Simulation summary

When the La-Ag-Zn compound LaAg2Zn4 (I4/mmm) is calculated with r2SCAN, the field gradient Vzz (Zn) is 2.48 ×10²¹ V/m², the field gradient's asymmetry (Zn) is 0.90, the quadrupole coupling size (Zn) is 7.32 MHz and the highest NQR line (Zn) is 1.97 MHz. We ran r2SCAN on Ca3Ag2Zn4 (C2/m) and found that its field gradient Vzz (Ag) is 8.76 ×10²¹ V/m² and its field gradient's asymmetry (Ag) is 0.03. We ran r2SCAN+rVV10 on LiUI6 (P-31m) and found that its field gradient Vzz (Li) is 0.007 ×10²¹ V/m², its field gradient's asymmetry (Li) is 0.06, its quadrupole coupling size (Li) is 0.0072 MHz, its highest NQR line (Li) is 0.0036 MHz, its field gradient Vzz (I) is 14.3 ×10²¹ V/m² and its field gradient's asymmetry (I) is 0.81. When the Y-Ga-Al compound YGa2Al (Cmcm) is calculated with r2SCAN, the field gradient Vzz (Al) is 1.20 ×10²¹ V/m², the field gradient's asymmetry (Al) is 0.15, the quadrupole coupling size (Al) is 4.24 MHz and the highest NQR line (Al) is 1.27 MHz. We ran r2SCAN on the Ti-Cr-Co compound Ti2CrCo (P4/mmm) and found that its field gradient Vzz (Ti) is 0.60 ×10²¹ V/m², its field gradient's asymmetry (Ti) is 0.53, its quadrupole coupling size (Ti) is 3.55 MHz, its highest NQR line (Ti) is 0.739 MHz, its field gradient Vzz (Cr) is -2.49 ×10²¹ V/m² and its field gradient's asymmetry (Cr) is 0.00. When the Sc-Rh-In compound ScRhIn (P-62m) is calculated with r2SCAN, the field gradient Vzz (Sc) is -1.69 ×10²¹ V/m², the field gradient's asymmetry (Sc) is 0.65, the quadrupole coupling size (Sc) is 8.97 MHz, the highest NQR line (Sc) is 1.84 MHz, the field gradient Vzz (In) is 10.1 ×10²¹ V/m² and the field gradient's asymmetry (In) is 0.37. We ran r2SCAN+U on Ba2MgPuO6 (barium magnesium plutonium oxide) (Fm-3m) and found that its field gradient Vzz (Ba) is 0.92 ×10²¹ V/m², its field gradient's asymmetry (Ba) is 0.00, its quadrupole coupling size (Ba) is 5.24 MHz, its highest NQR line (Ba) is 2.62 MHz, its field gradient Vzz (Mg) is 0.014 ×10²¹ V/m² and its field gradient's asymmetry (Mg) is 0.11. When the V-Ni-Al compound VNi3Al2 (P4/mmm) is calculated with r2SCAN, the field gradient Vzz (V) is 0.23 ×10²¹ V/m², the field gradient's asymmetry (V) is 0.00, the quadrupole coupling size (V) is 0.288 MHz, the highest NQR line (V) is 0.062 MHz and the field gradient Vzz (Al) is -0.02 ×10²¹ V/m². We ran r2SCAN on the Pd-Cu-Ag compound Pd2CuAg3 (P-1) and found that its field gradient Vzz (Cu) is -1.10 ×10²¹ V/m², its field gradient's asymmetry (Cu) is 0.80, its quadrupole coupling size (Cu) is 5.87 MHz and its highest NQR line (Cu) is 3.23 MHz. When the Ba-Ag-Zn compound BaAg4Zn2 (I4/mmm) is calculated with r2SCAN, the field gradient Vzz (Ba) is -3.82 ×10²¹ V/m², the field gradient's asymmetry (Ba) is 0.00, the quadrupole coupling size (Ba) is 21.8 MHz, the highest NQR line (Ba) is 10.9 MHz, the field gradient Vzz (Ag) is 7.24 ×10²¹ V/m² and the field gradient's asymmetry (Ag) is 0.84. We ran r2SCAN on Li3NdSb2 (P-3m1) and found that its field gradient Vzz (Sb) is 1.00 ×10²¹ V/m², its field gradient's asymmetry (Sb) is 0.00, its quadrupole coupling size (Sb) is 13.1 MHz and its highest NQR line (Sb) is 3.92 MHz. We ran r2SCAN+rVV10 on RbCaAlTe3 (rubidium calcium aluminum telluride) (Cmcm) and found that its field gradient Vzz (Rb) is 0.23 ×10²¹ V/m², its field gradient's asymmetry (Rb) is 0.80, its quadrupole coupling size (Rb) is 0.751 MHz, its highest NQR line (Rb) is 0.414 MHz, its field gradient Vzz (Ca) is 1.38 ×10²¹ V/m² and its field gradient's asymmetry (Ca) is 0.29. We ran r2SCAN+rVV10 on Rb2Ag2PaTe4 (rubidium silver protactinium telluride) (C2/m) and found that its field gradient Vzz (Rb) is -1.39 ×10²¹ V/m², its field gradient's asymmetry (Rb) is 0.02, its quadrupole coupling size (Rb) is 4.49 MHz, its highest NQR line (Rb) is 2.24 MHz, its field gradient Vzz (Ag) is 1.49 ×10²¹ V/m² and its field gradient's asymmetry (Ag) is 0.77. We ran r2SCAN+U on Mg2MnTaO6 (magnesium manganese tantalum oxide) (P2_1/m) and found that its field gradient Vzz (Mn) is -3.55 ×10²¹ V/m², its field gradient's asymmetry (Mn) is 0.68, its quadrupole coupling size (Mn) is 28.4 MHz, its highest NQR line (Mn) is 7.91 MHz, its field gradient Vzz (Ta) is -25.6 ×10²¹ V/m² and its field gradient's asymmetry (Ta) is 0.82. We ran r2SCAN+rVV10 on C8H7BrN4 (Pca2_1) and found that its field gradient Vzz (Br) is 73.5 ×10²¹ V/m², its field gradient's asymmetry (Br) is 0.11, its quadrupole coupling size (Br) is 549 MHz and its highest NQR line (Br) is 275 MHz. When SrCuF6 (P-1) is calculated with r2SCAN, the field gradient Vzz (Sr) is 3.96 ×10²¹ V/m², the field gradient's asymmetry (Sr) is 0.72, the quadrupole coupling size (Sr) is 29.2 MHz, the highest NQR line (Sr) is 4.65 MHz, the field gradient Vzz (Cu) is -13.3 ×10²¹ V/m² and the field gradient's asymmetry (Cu) is 0.15. We ran r2SCAN on Yb2Na2B2TeO10 (P2_1/c) and found that its field gradient Vzz (Na) is -1.02 ×10²¹ V/m², its field gradient's asymmetry (Na) is 0.30, its quadrupole coupling size (Na) is 2.57 MHz, its highest NQR line (Na) is 1.31 MHz, its field gradient Vzz (B) is 2.68 ×10²¹ V/m² and its field gradient's asymmetry (B) is 0.41. We ran r2SCAN+rVV10 on CrK2P2S7 (C2/m) and found that its field gradient Vzz (K) is 0.54 ×10²¹ V/m², its field gradient's asymmetry (K) is 0.35, its quadrupole coupling size (K) is 0.792 MHz, its highest NQR line (K) is 0.404 MHz, its field gradient Vzz (Cr) is -3.05 ×10²¹ V/m² and its field gradient's asymmetry (Cr) is 0.18. When C14H8F6N2 (P2_1/c) is calculated with r2SCAN+rVV10, the field gradient Vzz (N) is -11.2 ×10²¹ V/m², the field gradient's asymmetry (N) is 0.33, the quadrupole coupling size (N) is 5.52 MHz and the highest NQR line (N) is 4.59 MHz. When ordered LaMg0.5Zn1.5 (P-3m1) is calculated with r2SCAN, the field gradient Vzz (Mg) is 0.33 ×10²¹ V/m², the field gradient's asymmetry (Mg) is 0.00, the quadrupole coupling size (Mg) is 1.60 MHz and the highest NQR line (Mg) is 0.481 MHz. When C15H13FO2 (P-1) is calculated with r2SCAN+rVV10, the field gradient Vzz (F) is 27.8 ×10²¹ V/m² and the field gradient's asymmetry (F) is 0.01. When the Hf-Rh-Au compound HfRhAu (I4mm) is calculated with r2SCAN, the field gradient Vzz (Hf) is 6.80 ×10²¹ V/m², the field gradient's asymmetry (Hf) is 0.00, the quadrupole coupling size (Hf) is 554 MHz, the highest NQR line (Hf) is 119 MHz, the field gradient Vzz (Rh) is -14.7 ×10²¹ V/m² and the field gradient's asymmetry (Rh) is 0.00. When Tm2Fe17C3 (thulium iron carbide) (R-3m) is calculated with r2SCAN, the field gradient Vzz (C) is 0.86 ×10²¹ V/m² and the field gradient's asymmetry (C) is 0.46. When Mn3VBr8 (manganese vanadium bromide) (R-3m) is calculated with r2SCAN+U+rVV10, the field gradient Vzz (Mn) is 0.35 ×10²¹ V/m², the field gradient's asymmetry (Mn) is 0.29, the quadrupole coupling size (Mn) is 2.83 MHz, the highest NQR line (Mn) is 0.834 MHz, the field gradient Vzz (V) is -0.108 ×10²¹ V/m² and the field gradient's asymmetry (V) is 0.00. We ran r2SCAN on ZCTC (CdZn(SCN)4) (I-4) and found that its field gradient Vzz (Cd) is 4.00 ×10²¹ V/m², its field gradient's asymmetry (Cd) is 0.00, its field gradient Vzz (Zn) is 1.09 ×10²¹ V/m², its field gradient's asymmetry (Zn) is 0.00, its quadrupole coupling size (Zn) is 3.23 MHz and its highest NQR line (Zn) is 0.969 MHz. When C15H18O2S (P2_1) is calculated with r2SCAN+rVV10, the field gradient Vzz (S) is -21.6 ×10²¹ V/m², the field gradient's asymmetry (S) is 0.81, the quadrupole coupling size (S) is 36.2 MHz and the highest NQR line (S) is 20.0 MHz. We ran r2SCAN on Ni15PdAl4 (P4/mmm) and found that its field gradient Vzz (Pd) is -1.33 ×10²¹ V/m², its field gradient's asymmetry (Pd) is 0.00, its quadrupole coupling size (Pd) is 21.2 MHz and its highest NQR line (Pd) is 6.35 MHz. When the Fe-Ni-Zn compound FeNi2Zn (Pmmm) is calculated with r2SCAN, the field gradient Vzz (Zn) is 1.51 ×10²¹ V/m², the field gradient's asymmetry (Zn) is 0.37, the quadrupole coupling size (Zn) is 4.44 MHz and the highest NQR line (Zn) is 1.30 MHz. When Rb4Pu3SnTe8 (R-3m) is calculated with r2SCAN+rVV10, the field gradient Vzz (Sn) is -2.52 ×10²¹ V/m² and the field gradient's asymmetry (Sn) is 0.00. We ran r2SCAN on zirconium disilicide (ZrSi2) (Fddd) and found that its field gradient Vzz (Zr) is 2.96 ×10²¹ V/m², its field gradient's asymmetry (Zr) is 0.42, its quadrupole coupling size (Zr) is 12.6 MHz, its highest NQR line (Zr) is 3.66 MHz, its field gradient Vzz (Si) is -4.04 ×10²¹ V/m² and its field gradient's asymmetry (Si) is 0.24. We ran r2SCAN+rVV10 on Au2GaAlSe4 (gold gallium aluminum selenide) (I-4) and found that its field gradient Vzz (Ga) is -0.60 ×10²¹ V/m², its field gradient's asymmetry (Ga) is 0.00, its quadrupole coupling size (Ga) is 2.49 MHz, its highest NQR line (Ga) is 1.25 MHz, its field gradient Vzz (Al) is -0.167 ×10²¹ V/m² and its field gradient's asymmetry (Al) is 0.00. We ran r2SCAN on NbCdO3F (P2_1/m) and found that its field gradient Vzz (F) is -5.81 ×10²¹ V/m² and its field gradient's asymmetry (F) is 0.64.